Simulation summary

crystal  space group  system  method  remark  result
Sc3Zr2Si3  P63/mcm  -  r²SCAN  -  volume 19.7 Å3/atom
Li2HgGeO4  I-42m  -  r²SCAN+rVV10  -  lattice thermal conductivity along the a axis at 300 K from the Boltzmann transport equation with r2SCAN 4.60 W m⁻¹ K⁻¹; κph(300 K) parallel to b from the Peierls–Boltzmann equation at the r²SCAN level 4.60 W m⁻¹ K⁻¹; lattice thermal conductivity κL in the c direction at 300 K from the phonon BTE with the r2SCAN functional 3.53 W m⁻¹ K⁻¹; Λ50 at 300 K (phonon BTE, r2SCAN) 12.7 nm; κL (avg., isotopically pure, 300 K, r2SCAN-BTE) 4.31 W m⁻¹ K⁻¹; four-phonon contribution to the total scattering rate of heat-carrying phonons at 300 K (BTE, r2SCAN) 17.3 %
(211)-oriented SmNi4As2 surface  P42/mnm  ISPIN = 1  r²SCAN  -  surface energy σ 1.34 J m-2
GaAs  -  -  r²SCAN  -  lattice contribution to the thermal conductivity at 300 K, maximized over direction (Boltzmann equation, r2SCAN functional) 44.31 W m⁻¹ K⁻¹
Al3VO6  R3  -  r²SCAN+U  -  G 124 GPa; Young's modulus (Y) 319 GPa
MoSi2-type Ti2Zn  -  -  phonons alone in r²SCAN, at 300 K  -  electronic mean free path ℓ at T = 300 K calculated with r²SCAN 2.7 nm
(01-12)-oriented Pt3S2 surface  R32  -  r²SCAN  perhaps lowered by a distortion  surface energy σ 0.28 J m-2
Mg3Hg2Se5  I-4m2  -  r²SCAN  -  E_form -0.98 eV/atom